First-principles data

| Crystal | Case | Theory | Remark | ΔE_seg(L6→L3), negative for favourable segregation [eV] |
|---|---|---|---|---|
| clean InN (10-10) | neutral Sb atom on N's site, lateral cell area of 1.61 nm² | rev-vdW-DF2//r²SCAN+rVV10 | r2SCAN+rVV10 missed its lab check; includes a rearrangement of the surface | -0.60 |